an O vacancy near the interface of amorphous HfO2 on monolayer WSe2, 4.2 Å into the amorphous HfO2 from interface 2, at a site bonded to 3 Hf / TASK (remark: one site in one model; one charge is only metastable; a nearby site is lower; a lower state of another sort isn't counted; not converged with the cell's size; a lower structure may be missing; the same calculation in HSE06 missed its lab check) / transition level above valence band of monolayer WSe2 (+2/0) 1.52 eV